DFT results

PET-OMAD-S (machine-learned potential) gives VIr (space group Pmma) a lowest zone-center optical phonon frequency (negative if imaginary) of 81.21 1/cm. In experiments on SnO2 (rutile, P42/mnm), the band gap is 3.6 eV (direct, low temperature). HSE06 predicts that SnO₂ (space group Pnma) has a calculated energy gap of 2.74 eV. PBEsol predicts that Sr₂AlO₃H (space group I4mm) (-1.5% biaxial strain parallel to (110)) (remark: without LO-TO splitting) has a highest Γ-point phonon frequency of 972 1/cm. PBEsol predicts that Sr2CuO3 (space group Immm) (-1% uniaxial strain along [001]) (remark: without LO-TO splitting) has a highest Γ-point phonon frequency of 514 1/cm. SCAN predicts that Ti₂Te (space group P6₃/mmc) has an enthalpy of formation of -0.33 eV per atom. PET-OMat-S (machine-learned potential) gives ordered Zn₀.₇₅Cd₀.₂₅Sb₂ (space group P1) a bulk modulus B of 35 GPa. PBEsol gives Ag₉Li (space group P4/mmm) an enthalpy of formation of -0.04 eV per atom. HSE06 predicts that PdMg₅ (space group P6̄2m) has a V/N of 19.6 A^3/atom. LDA predicts that Cr3Si-type Zr₃Hg has an average DOS within approximately ±0.2 eV of the Fermi level of 0.771 states/eV per atom. PBEsol on HSE06 bands with spin–orbit coupling predicts that LiCaN (space group P4₂/mmc) has an isotropic average of the electron mobility at T = 300 K of 243.6 cm²/Vs, a basal-plane electron mobility at 300 K of 223.3 cm²/Vs and an electron mobility along the c axis at 300 K of 284.1 cm²/Vs. r2SCAN gives Dy2Ni2Te (space group P-6m2) a V/N of 22.6 A^3/atom. r2SCAN gives K2YO6Br (space group Fm-3m) a V/N of 13.0 A^3/atom.